First-principles data

PET-OMat-S (machine-learned potential) run on Ni2PdRuSi8 (P4/mmm, #123) finished: lowest Γ-point phonon frequency excluding acoustic modes (imaginary reported as negative) = 111.4 1/cm
WC run on BSb, sheet finished: mean in-plane stiffness (2D Young's modulus) = 89.35 N/m
PBEsol run on CdMnTe2 (Cm, #8), uniaxially strained by +3% along [100] finished: V/N = 31.7 Å³/atom
r²SCAN run on C3Nb3SiV (P3m1, #156), uniaxially strained by -3% along [1-100], zero transverse strain finished: DOS near E_F (about ±0.4 eV) = 0.466 states/eV per atom, elastic strain energy = 14.34 meV per atom, uniaxial stress (tension positive) = -13.03 GPa
PBE run on HfMo2N6W3 (P-3m1, #164), under an applied pressure of 4 GPa finished: DOS near E_F (about ±0.4 eV) = 0.386 states/eV per atom
TPSS run on Co3Cu3Pt2 (P-4m2, #115) finished: net spin moment = 0.77 μB/atom
PBEsol run on CdO2Pb, free-standing 2D crystal, -2% equibiaxial in-plane strain (remark: doubtful) finished: electron affinity = 2.62 eV
PW91 run on TiNb3Ru8 (P-4m2) finished: DOS near E_F (about ±0.4 eV) = 1.216 states/eV per atom